crystal & space group & functional & result \\
\hline
Au3Y & Pm-3m, #221 & GGA-PBEsol & ΔE_f -0.54 eV per atom \\
SrPr2Mn3O9 & C2/c & PBE+U & a-axis lattice constant 9.604 Å; b lattice parameter 5.593 Å; cell parameter along the c axis 13.42 Å; β angle of the conventional unit cell 90.10 deg \\
CdAl2O4 & Imma & SevenNet-l3i5 (machine-learned potential) & polycrystalline shear modulus in the Voigt-Reuss-Hill approximation 75.76 GPa; Young's modulus E in the Hill approximation 200.2 GPa; energy relative to the Cmcm phase 83.38 meV/atom; Hill-averaged Poisson ratio 0.321; v_L (polycrystal) 7.592 km s⁻¹; polycrystalline shear wave velocity 3.896 km s⁻¹ \\
ordered InSe0.875S0.125 & P3m1, #156 & HSE06@PBE & theoretical bandgap energy 0.91 eV \\